Simulation summary

Task: estimate the HSEsol result for MgIr3 (space group Imm2) (-2.25% biaxial strain in the (001) plane).
Answer: calculated band gap 0.00 eV

Q: What does PBEsol give for Co$_{2}$AlSi$_{2}$ (space group P$\bar{3}$m1)?
A: The calculated band gap is 0.00 eV.

Task: estimate the PBEsol+SOC result for Sr$_{2}$Cr$_{3}$As$_{2}$O$_{2}$ (space group I$\bar{4}$m2) (-3% biaxial strain in the (001) plane).
Answer: calculated band gap 0.00 eV

Q: What does HSE06 give for Sr$_{3}$VBiO$_{8}$ (space group R3m)?
A: The calculated band gap is 3.46 eV.